Calculated properties

Task: estimate the PBEsol on r2SCAN+rVV10 geometries result for ferroelectric orthorhombic (Pca2_1) Hf0.5Zr0.5O2(111) sandwiched between short-circuited Cu(111) electrodes (6 cation planes thick, ordered alloy, fcc Cu strained to fit the film, abrupt single-domain model, polarization counted from cubic fluorite) (remark: not checked against measurements; the electrode is strained by up to 5.7%).
Answer: out-of-plane electric field in the film (negative when opposite to the polarization) -0.8 MV/cm

Q: What does PBEsol on r2SCAN+rVV10 geometries give for the Al(111)/w-Al0.67Sc0.33N(0001)/Al(111) capacitor in short circuit (8 cation planes thick, ordered alloy with zigzag chains of the rarer cation, fcc Al strained to fit the film, abrupt single-domain model, with 1/3 H added for each outermost cation at its top interface, polarized away from the top interface) (remark: not checked against measurements; an electrode reconstructed)?
A: The out-of-plane electric field in the film (negative when opposite to the polarization) is 0.7 MV/cm.

Q: What does r2SCAN+rVV10 give for a short-circuited Hf(0001)/HfO2(001)/Hf(0001) capacitor with a polar Pca2_1 film (8 cation planes thick, hcp Hf strained to fit the film, abrupt single-domain model, polarization counted from cubic fluorite) (remark: not checked against measurements; the electrode is strained by up to 5.6%)?
A: The out-of-plane electric field in the film (negative when opposite to the polarization) is 2.5 MV/cm.

Q: What does PBEsol on r2SCAN+rVV10 geometries give for a shorted capacitor of polar (Pca21) Hf0.5Zr0.5O2 (001) between Si-ended CoSi2(001) electrodes (8 cation planes thick, ordered alloy, fluorite-type CoSi2 strained to fit the film, abrupt single-domain model, polarization counted from cubic fluorite, with 1 O removed for each outermost cation at its top interface, polarized toward the top interface) (remark: not checked against measurements; the electrode is strained by up to 5.1%)?
A: The out-of-plane electric field in the film (negative when opposite to the polarization) is -4.1 MV/cm.

Task: estimate the LDA on r2SCAN+rVV10 geometries result for a short-circuited Ru(0001)/Hf0.5Zr0.5O2(111)/Ru(0001) capacitor with a polar Pca2_1 film (6 cation planes thick, ordered alloy, at +1% biaxial strain, hcp Ru strained to fit the film, abrupt single-domain model, polarization counted from cubic fluorite) (remark: not checked against measurements).
Answer: out-of-plane electric field in the film (negative when opposite to the polarization) 1.2 MV/cm

Q: What does r2SCAN+rVV10 give for a short-circuited W(110)/Hf0.5Zr0.5O2(001)/W(110) capacitor with a polar Pca2_1 film (8 cation planes thick, ordered alloy, bcc W strained to fit the film, abrupt single-domain model, polarization counted from cubic fluorite, with Nb in place of all the outermost cations and 1/2 O added for each outermost cation at its top interface, polarized toward the top interface) (remark: not checked against measurements)?
A: The out-of-plane electric field in the film (negative when opposite to the polarization) is -0.2 MV/cm.

Task: estimate the RPBE on r2SCAN+rVV10 geometries result for a wurtzite-phase Al0.67Sc0.33N (0001) layer between two grounded Ti-terminated TiN (111) contacts (8 cation planes thick, ordered alloy with zigzag chains of the rarer cation, at -1% biaxial strain, rock-salt TiN strained to fit the film, abrupt single-domain model) (remark: not checked against measurements; the electrode is strained by up to 6.5%).
Answer: out-of-plane electric field in the film (negative when opposite to the polarization) 5.9 MV/cm

Task: estimate the r2SCAN+rVV10 result for a shorted metal-insulator-metal capacitor with NbN(110) electrodes and a wurtzite AlN(0001) dielectric (8 cation planes thick, rock-salt NbN strained to fit the film, abrupt single-domain model) (remark: not checked against measurements).
Answer: out-of-plane electric field in the film (negative when opposite to the polarization) -4.3 MV/cm

Task: estimate the RPBE on r2SCAN+rVV10 geometries result for a shorted MIM capacitor with a monoclinic (P21/c) HfO2(001) dielectric and W(110) electrodes (8 cation planes thick, clamped to the polar phase's lattice, twofold axis a along the polar phase's long axis, bcc W strained to fit the film, abrupt single-domain model) (remark: not checked against measurements).
Answer: electric field across the film thickness (magnitude) 0.1 MV/cm

Q: What does RPBE on r2SCAN+rVV10 geometries give for a short-circuited Ru(0001)/ZrO2(001)/Ru(0001) capacitor with a polar Pca2_1 film (8 cation planes thick, hcp Ru strained to fit the film, abrupt single-domain model, polarization counted from cubic fluorite) (remark: not checked against measurements; the electrode is strained by up to 5.5%)?
A: The out-of-plane electric field in the film (negative when opposite to the polarization) is 1.0 MV/cm.

Task: estimate the r2SCAN+rVV10 result for a wurtzite-phase Ga0.67Sc0.33N (0001) layer between two grounded Ti-terminated TiN (111) contacts (8 cation planes thick, ordered alloy with zigzag chains of the rarer cation, rock-salt TiN strained to fit the film, single domain) (remark: not checked against measurements; an interface reacted).
Answer: out-of-plane electric field in the film (negative when opposite to the polarization) -4.1 MV/cm

Task: estimate the RPBE on r2SCAN+rVV10 geometries result for the Al(111)/w-AlN(0001)/Al(111) capacitor in short circuit (8 cation planes thick, fcc Al strained to fit the film, abrupt single-domain model) (remark: not checked against measurements; an electrode reconstructed).
Answer: out-of-plane electric field in the film (negative when opposite to the polarization) 0.4 MV/cm